Computed values

compound; symmetry; case; method; remark; result; experiment
LaCu3Pt2; P6/mmm; -; PBEsol; -; enthalpy of formation -0.5 eV atom⁻¹; -
Bi4Sb2Te9; -; sheet; LDA; -; ionization energy 5.4 eV; -
AuPt (11-20); #166; 7.0 Å film; PBEsol; -; surface formation energy 1.8 J/m^2; -
SnO2 (stannic oxide); #137; neutral F interstitial defect, 24-atom cell; PBE; -; largest displacement magnitude among host-lattice atoms 0.324 Å; -
argutite (germania); -; (100) surface, 13.3 Å film; r²SCAN; -; calculated E_gap 2.8 eV; bulk GeO2 (rutile, P42/mnm): band gap = 4.6 eV
AuPdZn2; Fm-3m; (110) surface, 4.4 Å film; r²SCAN; -; E_vac − EF 4.6 eV; -
SbAsI6; #146; -; r2SCAN+D3(BJ); -; volume 40 Å³ per atom; -
hexagonal MnCoGe; P63/mmc; (11-20) surface, 6.1 Å film; PBEsol; -; "near-Fermi-level density of states (DOS, window half-width ≈ 0.2 eV) 0.903 states/eV per atom; DOS spin polarization near EF -24.36 %; highest spin magnetic moment among all atomic sites 3.264 μB"; -
ordered InAs0.2Sb0.8 (100); #119; 4.7 Å film; r²SCAN; -; ionization energy 5.0 eV; -
In2SeS; R3m; sheet, 1 layer; PBE+D3(BJ); -; effective mass of electrons 0.22 mₑ; -
SnCs2I3Cl3; #42; -; PBE; doubtful; hole effective mass (harmonic mean over directions) 0.811 mₑ; -
B11 AgTi; -; substitutional In impurity at the Ag site, 6.25% In; PBEsol; -; near-Fermi-level density of states (DOS, window half-width ≈ 0.4 eV) 0.579 states/eV per atom; -